First-principles data

Task: estimate the r2SCAN+rVV10 result for the band of the Si-O stretch of OH bonded to Hf and Si (one mode per cell) at the reacting site after the step O-Hf(OMe)3* + H2S → O-Hf(OMe)2(SH)* + MeOH (earlier: Hf(OMe)4 monomer binds at O-H and loses OMe as MeOH) on (101)-oriented alpha-cristobalite SiO2 with 4.9 Q3 Si-OH surface sites per nm² (supercell cross-section 1.6 nm²) (remark: not checked against measurements; the product may have lower forms; less sure, as it couples to atoms that were held).
Answer: infrared intensity (per cell, field normal to the surface) 17 km/mol